DFT results

r2SCAN meta-GGA run on matlockite-type SrFBr finished: average electron effective mass = 0.52 m_e
DFT-LDA run on GeHfO₄ (P6₃mc, No. 186) finished: average electron effective mass = 0.70 m_e
r2SCAN meta-GGA run on HfTaAlC (P-3m1) (remark: doubtful: it includes the strain energy of another functional's geometry) finished: formation energy = -0.70 eV per atom
GGA-PBEsol run on ZnSnN2 (R3m) finished: wavenumber of the lowest-lying optical phonon at the Brillouin zone centre (negative if imaginary) = 91.42 cm⁻¹
r2SCAN meta-GGA run on magnesium tetrahydroaluminate, two-dimensional structure, biaxially strained in plane by +0.5% finished: average electron effective mass = 0.40 m_e
GGA-PBE run on Al₅P₃As₂ (R3m, No. 160), uniaxially strained by +2% along [0001], zero transverse strain finished: energy difference ΔE with respect to the unstrained lattice = 4.058 meV atom⁻¹, σ (uniaxial, tension positive) = 2.934 GPa
DFT-LDA run on TaNbN2 (P-6) (remark: doubtful: it includes the strain energy of another functional's geometry) finished: formation energy = -1.56 eV per atom
r2SCAN meta-GGA run on tungsten disulphide (Fd3̄m, No. 227), in the SnS₂ lattice finished: bulk modulus = 5 GPa; vs experimental value: unstrained WS2 (P63/mmc): bulk modulus 61 GPa
GGA-PBE run on NbSiC₂ (P3m1, No. 156) finished: average DOS within approximately ±0.2 eV of the Fermi level = 0.600 states/eV per atom, mean carrier speed at the Fermi energy = 2.946 10⁵ m/s
GFN1-xTB (tight binding) run on titanium mononitride, biaxially strained by -1% in the (110) plane finished: energy difference ΔE with respect to the unstrained lattice = 2.068 meV atom⁻¹, mean biaxial stress (tension positive) = -3.972 GPa
GFN1-xTB (tight binding) run on nickel disilicide (Fm3̄m, No. 225), +1.2% axial strain in the [001] direction finished: energy difference ΔE with respect to the unstrained lattice = -0.204 meV atom⁻¹, σ (uniaxial, tension positive) = -0.209 GPa
PBEsol+D3 run on AlBN₂ (Pmm2, No. 25), 2 GPa finished: calculated bandgap = 2.45 eV